stannite Ag2SnTe4Zn by PET-MAD-S 1.6 (machine-learned potential) → volume 32.3 Å³/atom
InGaAl4N3P3 (space group Cm), -1.5% uniaxial strain along [100] by r2SCAN → largest In–ligand distance in the first coordination shell 2.513 angstrom, average strain perpendicular to the loading direction 0.409 %
beta-NOTa, ε_biax = +1% in the (001) plane by PBEsol → softest optical mode frequency at q = 0 (negative if unstable) 125.9 cm⁻¹, one-third of the trace of the high-frequency dielectric tensor 8.865, zero-frequency electronic refractive index (directional average) 2.977
triclinic K2O8SSe (space group #1) by PBEsol → G_VRH 8.75 GPa, modulus of elasticity (Hill average) 22.27 GPa, largest normal-mode wavenumber at the simulation cell's Brillouin-zone center 1250 cm⁻¹, enthalpy of mixing ΔH_mix from the P-1 end members KSO4 and KSeO4 2.098 meV atom⁻¹, Poisson's ratio νH in the Hill approximation 0.272, vL (polycrystal) 3.261 km s⁻¹
tetragonal MoNb2Pt (space group #123) by PBEsol → B0 236 GPa
monoclinic AuBa2In3 (space group #8), P = 8 GPa by r2SCAN → softest optical mode frequency at q = 0 (negative if unstable) 57.58 cm⁻¹
orthorhombic N4Nb2TiW (space group #25) by rVV10 → density of states within about 0.2 eV of the Fermi energy 0.214 states/eV per atom
orthorhombic CoSi2Zr2 (space group #71) by RPA@r2SCAN → formation energy -0.84 eV atom⁻¹
hexagonal O2Si (space group #182), +0.8% [0001] uniaxial strain by PET-OMAD-S (machine-learned potential) → softest optical mode frequency at q = 0 (negative if unstable) 17.74 cm⁻¹
orthorhombic Ba2Zn (space group #38) by PBEsol → softest optical mode frequency at q = 0 (negative if unstable) 52.23 cm⁻¹
tetragonal Cl5Cs2Ga (space group #107) by r2SCAN → volume 34.7 Å³/atom
Sc2NS (space group P63/mmc) by r2SCAN-L (remark: doubtful: it includes the strain energy of another functional's geometry) → formation energy -2.06 eV atom⁻¹
orthorhombic HfS8V2W (space group #25), fixed V2TiWS8 cell by LDA → magnetic moment per atom 0.06 μB/atom
hexagonal Cu2Hf (space group #191) by HISS → density of states within about 0.2 eV of the Fermi energy 0.335 states/eV per atom, average Fermi velocity 6.036 10⁵ m/s
tetragonal Ag2SiTe4Zn (space group #82) by PBEsol → calculated Eg 0.60 eV
rhombohedral I2SSr2 (space group #166) by r2SCAN+D3(BJ) (remark: without LO-TO splitting) → ω_max(Γ) 222 cm⁻¹